Calculated properties

Q: What does optB88-vdW//rev-vdW-DF2 give for CH2OH adsorbed on Ru(0001) precovered with 0.6 cymene per nm² (1.59 nm² cell, cymene: p-cymene) (remark: the same calculation in rev-vdW-DF2 missed its lab check on clean surfaces; the clean surface's cell may differ in width)?
A: The change in adsorption energy from the clean surface (positive if weaker) is 0.02 eV.

Q: What does RPBE//rev-vdW-DF2 give for NH2/Mo(321) with 1.2 preadsorbed C6H5C2H5 per nm² (1.67 nm² cell, PhEt: ethylbenzene) (remark: the same calculation in rev-vdW-DF2 missed its lab check on clean surfaces; the clean surface's cell may differ in width)?
A: The change in adsorption energy from the clean surface (positive if weaker) is 0.04 eV.

Q: What does r²SCAN+rVV10//rev-vdW-DF2 give for N2H4 on Rh(111) at an initial Cp coverage of 1.9 nm⁻² (1.57 nm² cell) (remark: the same calculation in rev-vdW-DF2 missed its lab check on clean surfaces; the slab's lower magnetic state isn't used; the clean surface's cell may differ in width)?
A: The change in adsorption energy from the clean surface (positive if weaker) is 0.40 eV.